First-principles data

HSE06 with spin–orbit coupling gives CaAl2Si2-type BaCd2As2 (space group P-3m1) an undoped thermopower S at 600 K with relaxation time inversely proportional to the DOS of -644 μV K⁻¹ and an undoped thermopower S at 900 K with relaxation time inversely proportional to the DOS of -446 μV K⁻¹.
r2SCAN with spin–orbit coupling gives LaCrPoO6 (space group P-31c) a magnetocrystalline anisotropy coefficient of 0.16 MJ/m³ and a magneto-crystalline anisotropy energy E_MCA of 0.13 meV per magnetic atom.
r2SCAN+U shifted to the HSE06 gap gives RbK2CrF8 (space group P2/m) a principal refractive index at 589 nm (axis nearly normal to the ab plane) of 1.47, a refractive index along the b axis at 589 nm of 1.50 and a real part of the refractive index at 589 nm with the electric field 7° off the a axis of 1.64.
r2SCAN with spin–orbit coupling gives Sc3ZrFe8 (space group R3m) a magneto-crystalline anisotropy energy E_MCA of 0.0016 meV per magnetic atom.
r2SCAN predicts that 4H-ZnS has a m* (hole polaron) of 1.4 m₀.
HSE06 with spin–orbit coupling gives negative charge carriers (e⁻) in Ba2YScS5 (space group Cmc21) an absolute Seebeck coefficient S(T = 600 K) at doping level N = 1e+21 cm⁻³ of -40 μV K⁻¹.
HSE06 gives p-type carriers in SmCuO2 (space group R-3m) an absolute Seebeck coefficient S(T = 900 K) at doping level N = 1e+18 cm⁻³ of 854 μV K⁻¹, an absolute Seebeck coefficient S(T = 900 K) at doping level N = 1e+19 cm⁻³ of 656 μV K⁻¹, an absolute Seebeck coefficient S(T = 900 K) at doping level N = 1e+20 cm⁻³ of 458 μV K⁻¹ and an absolute Seebeck coefficient S(T = 900 K) at doping level N = 1e+21 cm⁻³ of 258 μV K⁻¹.
r2SCAN with spin–orbit coupling predicts that Ti2FeAu (space group P4/mmm) has a m_orb(Fe) for M ∥ c of 0.034 μ_B and a m_orb(Fe) for M ∥ a of 0.038 μ_B.
G0W0 and the Bethe-Salpeter equation, for the lowest exciton, which may be dark or indirect predicts that Cs3Cu2I5 (space group Pnma) (on the r2SCAN+rVV10 structure) has a calculated optical bandgap (Eg^opt) of 3.90 eV. In the lab, Cs3Cu2I5 (Pnma) shows a band gap of 3.8 eV (single crystal).
r2SCAN predicts that LaTiAs (space group P4/nmm) has an absolute value of the nuclear quadrupole coupling constant of titanium of 11.3 MHz and a highest NQR transition frequency for Ti of 2.42 MHz.
G0W0@HSE06 predicts that CuAlTe2 (space group I-42d) (on the r2SCAN+rVV10 structure) has a calculated lowest direct bandgap of 2.68 eV. Measurements on CuAlTe2 (I-42d) find a band gap of 2.06 eV (chalcopyrite, 300 K).
r2SCAN+rVV10 predicts that MgHg2CdTe4 (space group I-42m) has an absolute value of the nuclear quadrupole coupling constant of mercury of 6.16 MHz and a highest NQR transition frequency for Hg of 3.08 MHz.
r2SCAN gives MnN (space group P63/mmc) a maximum ρλ over the transport axes of 20.7 ×10⁻¹⁶ Ω m².
r2SCAN gives Tl3CrTi2S6 (space group C2/m) a ΔEf of -1.08 eV/atom.
r2SCAN gives AmPd2Au3 (space group P6/mmm) a Vzz at the Au nucleus of -23.7 ×10²¹ V/m² and a gold electric field gradient (EFG) asymmetry parameter of 0.93.
r2SCAN+rVV10 gives Ba2Zn2I (space group R-3m) a DOS at EF of 0.64 per eV per atom and a band-structure Sommerfeld coefficient γ_band of 7.60 mJ/(mol K²).